compound; symmetry; case; theory; remark; result
diamond cubic Si; Fd-3m; vacancy of Si next to interstitial H, charge 0, spin 1/2, about Cs symmetry, nucleus: H with 1 Si at 1.49 Å, part of the defect, 2.85 Å from the atom with the most spin; DFT-HSE06; -; "isotropic ¹H hyperfine coupling a 0.86 MHz; axial ¹H hyperfine coupling b (A∥ = a + 2b) 3.99 MHz; net spin on the atom (in its Voronoi cell) 0.051 electrons; net p spin on the atom (in its PAW sphere) 0.001 electrons"
hexagonal boron nitride; -; hydrogen–hydrogen complex (Hᵢ–Hᵢ), at the measured lattice, charge -1, spin 1/2, about C2h symmetry, nucleus: H with 1 H at 0.97 Å and 1 B at 1.41 Å, part of the defect and with the most spin, mean of 2 alike; PBEsol on HSE06 geometries; this charge is never the stable one; "isotropic ¹H hyperfine coupling a 266 MHz; axial ¹H hyperfine coupling b (A∥ = a + 2b) 17.7 MHz; net spin on the atom (in its Voronoi cell) 0.186 electrons"
wurtzite gallium mononitride; -; vacancy–hydrogen complex (Va_Ga–Hᵢ), charge -1, spin 1/2, about C1 symmetry, nucleus: H with 1 N at 1.03 Å, part of the defect, 2.76 Å from the atom with the most spin; DFT-HSE06; -; "isotropic ¹H hyperfine coupling a 0.41 MHz; axial ¹H hyperfine coupling b (A∥ = a + 2b) 3.74 MHz; net spin on the atom (in its Voronoi cell) 0.005 electrons"